crystal & case & method & result \\
\hline
third transition state in the aqueous cleavage of the Ge-O bond of Ge(OH)3-OSiH3 (a cluster model of SiGe's oxide) by HF & 4 further explicit waters, etchant at 1 mol/L, associative path; at this point: Ge-O breaks & ωB97M-V/SMD//B3LYP-D4 & Ge-O Wiberg bond order (bond to the leaving group) 0.11; intrinsic atomic orbital charge on the central Ge 1.82 e; intrinsic atomic orbital charge on the leaving O -0.89 e \\
TS1 for Ge-O cleavage of Ge(OGeH$_{3}$)$_{2}$(OH)-OGeH$_{3}$ (GeO$_{2}$ cluster model) by HF + H$_{3}$O⁺ in aqueous solution & 3 further explicit waters, etchant at 1 mol/L, its parts already together, associative path; at this point: Ge-F forms and 2 H transfers & ωB97M-V/SMD//B3LYP-D4 & Ge-O Wiberg bond order (bond to the leaving group) 0.56; intrinsic atomic orbital charge on the central Ge 1.75 e; intrinsic atomic orbital charge on the leaving O -0.78 e; Ge-F Wiberg bond order (forming bond) 0.12 \\
first transition state in the aqueous cleavage of the Ge-O bond of Ge(OH)3-OSiH3 (a cluster model of SiGe's oxide) by OH⁻ & no further explicit waters, etchant at 1 mol/L, associative path; at this point: Ge-O forms and H transfer & ωB97M-V/SMD//B3LYP-D4 & Ge-O Wiberg bond order (bond to the leaving group) 0.72; intrinsic atomic orbital charge on the central Ge 1.75 e; intrinsic atomic orbital charge on the leaving O -0.98 e; Ge-O Wiberg bond order (forming bond) 0.11 \\
second transition structure along the aqueous reaction pathway for F⁻-mediated Ge–O scission in GeO$_{2}$ modeled as a Ge(OH)$_{3}$-OGe(OH)$_{3}$ cluster & 6 further explicit waters, etchant at 1 mol/L, associative path; at this point: Ge-O breaks & ωB97M-V/SMD//B3LYP-D4 & Ge-O Wiberg bond order (bond to the leaving group) 0.10; intrinsic atomic orbital charge on the central Ge 1.80 e; intrinsic atomic orbital charge on the leaving O -0.97 e \\